DFT results

Crystal & Symmetry & Case & Theory & Remark & Result \\
\hline
α-gallium nitride & - & N$_\text{i}$-Sc$_\text{Ga}$ pair, charge 0, spin 1/2, about C1 symmetry, nucleus: Ga with 4 N at 1.91 to 1.96 Å, 4.39 Å from the atom with the most spin & r2SCAN on HSE06 geometries & - & quadrupole coupling eQVzz/h of ⁶⁹Ga 7.42 MHz; net spin on the atom (in its Voronoi cell) 0.003 electrons \\
beta-Ga2O3 & C2/m & Os on Ga's site, charge +1, spin 1, on the Ga site with 6 O at a mean 2.00 Å, about Cs symmetry, nucleus: Ga with 4 O at 1.82 to 1.88 Å, 3.38 Å from the atom with the most spin, mean of 2 alike & DD-PBE0 on HSE06 geometries & the sign means little, as η is near 1 & quadrupole coupling eQVzz/h of ⁶⁹Ga -22.7 MHz \\